compound, system, theory, remark, isotropic ²⁹Si hyperfine coupling a [MHz], axial ²⁹Si hyperfine coupling b (A∥ = a + 2b) [MHz]
elemental silicon, "platinum–carbon complex (Pt_Si–C_Si), charge -1, spin 1/2, about Cs symmetry, nucleus: Si with 1 Pt at 2.34 Å and 3 Si at 2.36 to 2.41 Å, 2.34 Å from the atom with the most spin, mean of 2 alike", HSE, "rough, as it's sensitive to the k-mesh; the isotropic part lacks core polarization", -26.9, -3.95